| formula | system | method | remark | result |
|---|---|---|---|---|
| single C atom on CoAl(110) (Al/Co termination) with 6.6 preadsorbed AlCl per nm² | slab area 0.91 × 10⁻¹⁴ cm² per cell | r²SCAN+rVV10//rev-vdW-DF2 | the same calculation in rev-vdW-DF2 missed its lab check on clean surfaces; the slab's lower magnetic state isn't used | formation energy referenced to gas-phase CH4 and H2 1.81 eV; change in E_ads with respect to the pristine surface (positive = less strongly bound) 0.31 eV |
| V_O near the Al2SiO5/GaN(0001) interface | 3.3 Å into the amorphous Al2SiO5 from interface 1, the Ga face, (0001), of GaN against Al2SiO5, at a site bonded to 2 Al + 1 Si, Fermi level at the VBM of GaN, against O2 molecules | DFT-r2SCAN | one site in one model; not checked against measurements | formation energy, charge state +1 5.18 eV; formation energy, charge state 0 6.45 eV |
| SiH2CH3 on Si-terminated NbSi2(10-12) with 9.1 Cl atoms per nm² preadsorbed | slab area 1.53 × 10⁻¹⁴ cm² per cell | optB88-vdW//rev-vdW-DF2 | the same calculation in rev-vdW-DF2 missed its lab check on clean surfaces; the surface itself rearranges; the layer rearranges into a higher form than its reference, and a lower one may exist; the layer has a lower arrangement that the search missed; the search may have missed a lower arrangement of the layer; may include a further rebuilding of the surface | formation energy relative to CH4(g), SiH4(g) and H2(g) 0.12 eV; change in E_ads with respect to the pristine surface (positive = less strongly bound) 0.76 eV |
| SiH3 adsorbed on Ni/Si-terminated NiSi(111) precovered with 8.6 CO per nm² | 1.16 nm² cell | optB88-vdW//rev-vdW-DF2 | the same calculation in rev-vdW-DF2 missed its lab check on clean surfaces; the surface itself rearranges; the layer rearranges into a higher form than its reference, and a lower one may exist | formation energy referenced to gas-phase SiH4 and H2 -0.43 eV; change in E_ads with respect to the pristine surface (positive = less strongly bound) 0.46 eV |
| CH adsorbed on Si-terminated NiSi2(111) precovered with 15.6 Si per nm² | 1.15 nm² cell | rev-vdW-DF2 | this method missed its lab check on clean surfaces; the surface itself rearranges; an adsorbed state may be short-lived | formation energy referenced to gas-phase CH4 and H2 1.99 eV; change in E_ads with respect to the pristine surface (positive = less strongly bound) 0.13 eV |
| CH3C(CH)OH on Al-terminated NiAl(100) | - | rev-vdW-DF2 | this method missed its lab check; some starts fell apart, so it may be short-lived | formation energy relative to CH4(g), H2O(g) and H2(g) 2.03 eV |
| V_P near the interface of Al2O3 with the In-terminated (001) face of InP | 2.0 Å into the InP from interface 1, the upper cation-terminated (001) face of InP against Al2O3, at a site bonded to 4 In, Fermi level at the VBM of InP, against black P | DFT-HSE06 | one site in one model; includes a wider rearrangement of the stack; not converged with the cell's size; not checked against measurements | formation energy, charge state -1 3.19 eV |
| interstitial H in the Al2O3/Si(001) interface region | 0.8 Å into the Si from interface 1, the upper (001) face of Si against Al2O3, bonded to 1 O at charge +1, bonded to 1 Si at charge -1, Fermi level at the VBM of Si, against H2 molecules | HISS | one site in one model; not checked against measurements | formation energy, charge state 0 1.44 eV |
| H adatom on Ir(111) already carrying 4.8 I atoms/nm² | slab area 1.03 × 10⁻¹⁴ cm² per cell | r²SCAN+rVV10//rev-vdW-DF2 | the same calculation in rev-vdW-DF2 missed its lab check on clean surfaces | H2(g)-referenced formation energy -0.60 eV; change in E_ads with respect to the pristine surface (positive = less strongly bound) 0.02 eV |
| a Mo vacancy near the interface of amorphous HfO2 on monolayer MoS2 | 3.1 Å into the monolayer MoS2 from interface 2, at a site bonded to 6 S, Fermi level at the VBM of monolayer MoS2, against bcc Mo | HISS | one site in one model; the carrier is trapped on other atoms nearby; not converged with the cell's size; a hybrid's energy for a metal is a doubtful reference; not checked against measurements | formation energy, charge state +1 6.51 eV; formation energy, charge state -2 10.33 eV; formation energy, charge state -3 12.51 eV |
| atomic O adsorbed on Al-terminated D023-ZrAl3(110) | - | RPBE//rev-vdW-DF2 | the same calculation in rev-vdW-DF2 missed its lab check | formation energy referenced to gas-phase H2O and H2 -1.41 eV |
| interstitial In near the interface of amorphous HfO2 on amorphous In3GaZn2O8 | 5.3 Å into the amorphous HfO2 from interface 1, bonded to 6 O at charge +3, bonded to 1 Hf + 4 O at charge +1, Fermi level at the VBM of amorphous In3GaZn2O8, against tetragonal In | DFT-HSE06 | one site in one model; includes a wider rearrangement of the stack; the defect moves or rebonds away from this site; not converged with the cell's size; a hybrid's energy for a metal is a doubtful reference; not checked against measurements | formation energy, charge state +2 -1.10 eV; formation energy, charge state +1 1.01 eV |